hexagonal scandium zirconium telluride (ScZrTe2) in P63/mmc by DFT-HSE06 -> theoretical bandgap 0.00 eV
K3BF6 in I4/m by r2SCAN0 -> theoretical bandgap 10.19 eV